Computed values

According to r²SCAN + a Boltzmann size-effect model, CsCl-type ScAl (monocrystalline with (001) top facet, current flow along [100], zero surface specularity) (remark: not checked against measurements; its bulk resistivity comes from a calculation that missed its lab check) has an electrical resistivity as a 5 nm thin film at 295 K of 30.7 μΩ-cm, an electrical resistivity as a 10 nm thin film at 295 K of 23.0 μΩ-cm and an electrical resistivity as a 20 nm thin film at 295 K of 18.7 μΩ-cm.
At the HSE06 ΔSCF on r²SCAN+rVV10 geometries level, an O atom (bonded to H and C; donating an H bond to O) of intact adsorbed tBuCOOH on amorphous HfO2 with 6.7 OH per nm² (coverage 0.84 per nm²) (remark: not checked against measurements; one small patch, and a learned potential made the glass; at best metastable, as a reacted form is lower) shows a core-level O 1s binding-energy shift (relative to O bonded to H and C in gaseous tBuCOOH) of -1.71 eV.
According to RPBE, hexagonal gallium mononitride [P63mc] (hexagonal wurtzite, stretched by the same strain along both axes in (11-20), thickness unconstrained) has an average in-plane true stress at 12% biaxial strain of 26.3 GPa.
At the r²SCAN+rVV10 level, Si2Cl6 on alpha-cristobalite SiO2(101) bearing 4.9 surface Si-CH3 groups per nm² (molecular adsorbate, areal density 0.61 nm⁻²) (remark: not checked against measurements) shows an adsorption energy (negative if bound) of -0.39 eV.
According to LAK ΔSCF on r²SCAN geometries, a Ga atom (neighbours O at 1.82, 1.84, 1.86, 2.02 and 2.24 Å; nearest metal Zn at 2.99 Å; 2.67 Å from the defect) at interstitial H (charge +1; as a hydroxyl; nearest metals Zn at 2.6 Å, Ga at 2.7 Å, In at 2.7 Å, Zn at 2.7 Å and Zn at 2.8 Å) in a-InGaZnO4 obtained at a quenching rate of 270 K ps⁻¹ (remark: not checked against measurements; a learned potential made the glass; without the cell's charged background, about 0.2 eV higher per unit of positive charge) has a ΔBE(Ga 2p) relative to the Ga mean in the defect-free film of 0.37 eV.
According to r²SCAN+rVV10, Ni-substituted m-phase Hf0.5Zr0.5O2 (P21/c) with a Ni cation fraction of 9.38% and a compensating O-vacancy fraction of 4.69% (fully relaxed, single Zr15Hf14Ni3O61 SQS) (remark: not checked against measurements) has an energy above the polar orthorhombic phase (Pca2_1) of -26.7 meV per formula unit.
According to transition-state theory on optB88-vdW//r²SCAN+rVV10, the reaction MoCl5 → MoCl4* + Cl* at a full inhibitor layer of butanethiol (bound by BuSH + OH* → C4H9S* + H2O; 5.7 per nm²) on model of the native oxide film on cobalt, wurtzite CoO(0001) with bridging OH at a surface density of 5.7 nm⁻² (lateral cell area 1.40 nm², under 10 Pa of gas) (remark: not checked against measurements; a higher saddle may lie on the way; a surface atom is drawn up, over an unknown barrier; from a constrained structure, not a true saddle; its electronic state is in doubt; the top may be a constrained point on the way into the layer; this method nearly closes the oxide's gap; with estimated vibrations) has a common logarithm of the forward reaction rate coefficient (per second, from the adsorbed state) at 400 °C of -5.8.
At the HSE06 hybrid DFT level, wurtzite ZnO with Ge on 4.17% of the cation sites and compensating vacancies on 4.17% of the cation sites (stress-free, one quasi-random Zn44Ge2O48 cell, single domain) (remark: the same calculation in r2SCAN+rVV10 missed its lab check) shows a piezoelectric modulus d33 of 10.6 pm/V, a piezoelectric modulus d31 of -5.2 pm/V, a piezoelectric modulus d15 of -10.0 pm/V and a film piezoelectric modulus d33,f under substrate clamping, along c of 5.86 pm/V.